Computed values

r2SCAN+rVV10 predicts that a Si atom (bonded to 2 H and 2 N, and to O of the surface) of intact adsorbed SiH2(NMe2)2 on hydroxylated m-HfO<sub>2</sub>(-111) with terminal and bridging OH coverages of 2.3 and 2.3 nm⁻² (coverage 0.76 per nm²) (remark: a bond of the surface opens) has a shortest Si–H bond length of 1.57 angstrom, a maximum Si–H bond length of 1.62 angstrom, a shortest Si–N bond length of 1.71 angstrom, a maximum Si–N bond length of 1.82 angstrom, a r(Si_ads–O_surf) of 1.72 angstrom and a z coordinate relative to the highest non-hydrogen atom of the slab without adsorbate of 0.3 angstrom.